GaAl2P2As (P3m1) by M06-SX -> calculated Eg^dir 2.666 eV